Computed values

[r²SCAN] rhombohedral Zr4W3Re5 (R-3m, no. 166), partner: Ag(111), face: (0 1 8): adhesion work on the Ag(111) surface (r2SCAN meta-GGA) = 2.54 J/m^2